Task: estimate the transition-state theory on HSE06-D3(BJ)//r2SCAN+rVV10 result for the reaction B2H6(g) → BH3* + BH3* (dissociative adsorption; the two halves go to opposite ends of two neighbouring dimers) at whichever two nearby dimer atoms give the lowest path (bare Si and bare Si) on clean (001) surface of silicon with 2×1 periodicity (surface supercell of 2.36 nm²) (remark: r2SCAN+rVV10 missed its lab check on barriers).
Answer: common logarithm of the rate constant in s⁻¹ for going from an intermediate over the barrier at 800 °C 9.8 and common logarithm of the rate constant in s⁻¹ for going from an intermediate over the barrier at 1000 °C 10.4

Q: What does PBEsol + defect scattering theory give for Al3Hf (I4/mmm) (Al3Ti-type structure) (remark: not checked against measurements; this defect holds the excess only below a site fraction of about 8e-07 at 400 °C; a host atom left its site as it relaxed; another form has nearly the same energy)?
A: The ρ_0 per at.% of excess Al, dilute limit, excess accommodated by Al interstitials is 22.5 μΩ·cm.

Q: What does r2SCAN+rVV10 with HSE06 band edges give for Ga on Al's site in In3AlAs4 (P-43m) (an ordered alloy)?
A: The stable dopant charge state q (the only one) is 0.00 e.

Q: What does ωB97M-V//ωB97X-D3(BJ) give for gaseous RuCl2(CO)⁻ (anion of: carbonyldichlororuthenium)?
A: The spin multiplicity of the ground state is 2.

Task: estimate the RPBE//rev-vdW-DF2 result for CH3CHOH* → CH3CHO* + H* on Ru(0001).
Answer: forward barrier E_a,fwd, referenced to the adsorbed reactant 0.77 eV

Q: What does RPBE + dilute-defect thermodynamics give for the copper self-interstitial (Cu_i) in Cu3Al (Pmmn) (open-site interstitial, not a dumbbell, lowest such configuration found, a < b) (remark: not checked against measurements)?
A: The apparent activation energy of defect formation at 300 °C in the perfectly stoichiometric compound is 2.84 eV, the effective formation energy at 300 °C with 0.2 at.% excess Al is 2.91 eV and the effective formation energy at 300 °C with 0.2 at.% excess Cu is 2.78 eV.

Task: estimate the one-shot HSE06 on r2SCAN+rVV10 orbitals and geometries result for a free-standing (100) slab of tetragonal (P42/nmc) HfO2 with 12 cation layers (indexing cell: 3.6 × 3.6 × 5.2 Å, adsorbates: none) (remark: not checked against measurements).
Answer: relative energy of the parent bulk polymorph, referenced to bulk monoclinic P21/c 155.5 meV per cation

Task: estimate the LAK result for 3R-Ta2CS2 (r2SCAN-optimized geometry) (remark: without dispersion, so weakly bound layers or chains may lie too far apart).
Answer: ballistic conductance per unit area across the (0001) plane 0.0865 ×10¹⁵ S/m², ballistic conductance per unit area across the (10-10) plane 0.484 ×10¹⁵ S/m², ballistic conductance per unit area across the (11-20) plane 0.486 ×10¹⁵ S/m² and ballistic conductance per unit area across the (10-11) plane 0.482 ×10¹⁵ S/m²

Task: estimate the ωB97M-V//PBE0-D3(BJ) result for the gas-phase reaction InEt2(hmds) + NH3 → InEt2(NH2) + SiMe3(NHSiMe3) (hmds: bis(trimethylsilyl)amido) (remark: not checked against measurements).
Answer: ΔH(298 K) of reaction 25.5 kJ/mol, Gibbs free energy of reaction at 298 K and 1 bar 12 kJ/mol, Gibbs free energy of reaction at 500 K and 1 bar 1 kJ/mol and Gibbs free energy of reaction at 700 K and 1 bar -12 kJ/mol

Q: What does r2SCAN+rVV10 give for F2 adsorbed on α-cristobalite SiO2(101) with 4.9 single silanols per nm² (coverage 0.61 per nm², intact) (remark: at best metastable, as a reacted form is lower in r2SCAN+rVV10)?
A: The surface deformation energy is 0.01 eV, the ΔE_def of the adsorbate is 0.00 eV, the ΔE_int of the deformed adsorbate and slab is -0.21 eV, the non-local dispersion part of the adsorption energy is -0.09 eV, the change in zero-point energy upon adsorption is 0.02 eV and the top harmonic vibrational wavenumber of the adsorbate is 951 1/cm.

Q: What does PBE0-D3(BJ)//ωB97X-D3(BJ) give for the gas-phase dissociative ionization e⁻ + Si(NMe2)3 → Si(NMe2)2 + NMe2⁺ + 2 e⁻ (remark: not checked against measurements; a ground state's spin is unsure; the ion is taken intact, though it has a lower isomer)?
A: The minimum energy thermochemically required for the reaction at 0 K is 10.73 eV.

Task: estimate the harmonic transition-state theory on rev-vdW-DF2 result for the reaction cyclo[CCCHCHCH]* → CCHCHCHC* on Sc/Si-terminated ScSi(010) (axes c < a < b) (remark: this method missed its lab check on barriers).
Answer: log10 of the forward rate constant in s⁻¹ at 200 °C 2.8, log10 of the forward rate constant in s⁻¹ at 300 °C 4.6, log10 of the forward rate constant in s⁻¹ at 400 °C 5.9 and common logarithm of the rate constant of the back reaction in s⁻¹ at 300 °C 8.9

Task: estimate the r2SCAN+rVV10 result for wurtzite AlN with 12.5% In and 12.5% Y on the cation sublattice (σ = 0, single SQS configuration, Al36In6Y6N48) (remark: this method missed its lab check).
Answer: basal-plane high-frequency permittivity ε_∞,11, 3 ∥ c 4.89 and ion-clamped dielectric constant parallel to c 5.07

Task: estimate the PBE0-D3(BJ)/SMD//B3LYP-D4 with 12 explicit outer waters result for the ligand exchange reaction [Zr(OH)2(H2O)6]²⁺ + C2H4O2 → [Zr(C2H3O2)(OH)(H2O)6]²⁺ + H2O in water (ligand, in any protonation state: acetate) (remark: not checked against measurements, and ωB97M-V/SMD's mean absolute error on binding constants is 1.8 log units).
Answer: log K_eq at 25 °C 0.9

Task: estimate the HSE06 hybrid DFT result for diffusion of aluminum-site silicon via aluminum vacancies in α-Al2O3 (R-3c) (path: the lowest for long-range travel within one plane, charge -2) (remark: not checked against measurements).
Answer: E_m 2.35 eV, activation volume for migration (positive when the barrier increases with pressure) 4.5 Å3, strain derivative of the migration barrier for biaxial strain in the (001) plane (tensile positive) -81 meV/%, lower limit over orientations of the slope of hopping barrier versus tensile strain, uniaxial loading along [100] -98 meV/% and upper limit over orientations of the slope of hopping barrier versus tensile strain, uniaxial loading along [100] 37 meV/%

Task: estimate the r2SCAN meta-GGA result for interstitial O near the interface of amorphous HfO2 on amorphous In3GaZn2O8 (0.9 Å into the amorphous HfO2 from interface 1, bonded to 2 Hf + 1 O at charge +1, bonded to 1 Hf + 1 In + 1 Zn at charge -2, Fermi level at the VBM of amorphous In3GaZn2O8, against O2 molecules) (remark: one site in one model; not checked against measurements).
Answer: formation energy for a defect charge of +1 0.35 eV, formation energy for a defect charge of 0 0.55 eV, formation energy for a defect charge of -1 1.36 eV and formation energy for a defect charge of -2 1.81 eV

Task: estimate the ωB97M-V//ωB97X-D3(BJ) result for the electron-induced heterolysis SnCl(NH2)3 → SnCl(NH2)2⁺ + NH2⁻ in the gas phase (remark: not checked against measurements).
Answer: minimum energy thermochemically required for the reaction at 0 K 9.70 eV

Task: estimate the r2SCAN meta-GGA result for AlN (P63mc) (wurtzite, uniaxial compression along [10-10], all other stress components relaxed).
Answer: stored elastic energy at 0.8% strain in compression 0.7 meV atom⁻¹, stored elastic energy at 2% strain in compression 4.6 meV atom⁻¹, stored elastic energy at 4% strain in compression 18.4 meV atom⁻¹, stored elastic energy at 6% strain in compression 41.3 meV atom⁻¹, stored elastic energy at 8% strain in compression 72.7 meV atom⁻¹ and stored elastic energy at 10% strain in compression 111.9 meV atom⁻¹

Q: What does r2SCAN + spin-orbit coupling give for CrB-type YGe (Cmcm) (r2SCAN structure, axes c < a < b)?
A: The ballistic conductance per unit area across the (001) plane is 0.678 ×10¹⁵ S/m², the ballistic conductance per unit area across the (100) plane is 0.172 ×10¹⁵ S/m², the ballistic conductance per unit area across the (010) plane is 0.272 ×10¹⁵ S/m², the ballistic conductance per unit area across the (110) plane is 0.196 ×10¹⁵ S/m², the ballistic conductance per unit area across the (101) plane is 0.509 ×10¹⁵ S/m² and the ballistic conductance per unit area across the (011) plane is 0.640 ×10¹⁵ S/m².

Q: What does harmonic transition-state theory on RPBE//rev-vdW-DF2 give for CH3CH2CH* → CH3CH2C* + H* on Ir(211)?
A: The log10 of the forward rate constant in s⁻¹ at 200 °C is 10.4, the log10 of the forward rate constant in s⁻¹ at 300 °C is 10.9, the log10 of the forward rate constant in s⁻¹ at 400 °C is 11.2 and the log10 of the backward rate constant in site⁻¹ s⁻¹ at 300 °C and unit coverages is 5.9.

Task: estimate the ωB97X-D3(BJ) result for the gas-phase ligand-exchange reaction InCl3 + Si2H6 → InHCl2 + SiH3SiH2Cl.
Answer: reacting In-Cl bond length in reactant 1 2.28 Å, MBO(In–Cl) for the reacting bond in the first reactant 1.06, q(In) (Hirshfeld, reactant 1) 0.67 e, length of the reacting Si–H bond in the second reactant 1.49 Å, Mayer bond order (MBO) of the reactive Si–H bond in the second reactant 0.95 and Hirshfeld partial charge on Si at the reaction site of the second reactant 0.2 e

Task: estimate the DFT (PBEsol) result for polar orthorhombic ZrO2 (space group 29) with a cation-site Ce fraction of 25% (stress-free, one Zr24Ce8O64 SQS, monodomain, 1 = long axis, 3 = polarization direction with fluorite as the nonpolar reference) (remark: not checked against measurements; the polar phase is strongly distorted; functionals disagree widely).
Answer: e33 piezoelectric coefficient 0.30 C/m2

Task: estimate the transition-state theory on optB88-vdW//r2SCAN+rVV10 result for HfCl4 adsorbed on a full inhibitor layer of 3-hexyne (bound by hexyne → C6H9* + ½ H2; 2.7 per nm²), less one molecule per cell, on clean (111) surface of copper (supercell area of 1.48 nm²) (remark: not checked against measurements; with estimated vibrations).
Answer: E_a(molecular desorption, 250 °C) in the Arrhenius rate law 1.07 eV, log10(k_des/s⁻¹) for molecular desorption at 150 °C 4.0, log10(k_des/s⁻¹) for molecular desorption at 250 °C 6.5 and log10(k_des/s⁻¹) for molecular desorption at 350 °C 8.1

Q: What does ωB97M-V//PBE0-D3(BJ) give for the gas-phase reaction ZnHBr → Zn + HBr (remark: not checked against measurements)?
A: The ΔH(298 K) of reaction is 128.8 kJ/mol, the Gibbs free energy of reaction at 298 K and 1 bar is 98 kJ/mol, the Gibbs free energy of reaction at 500 K and 1 bar is 77 kJ/mol and the Gibbs free energy of reaction at 700 K and 1 bar is 56 kJ/mol.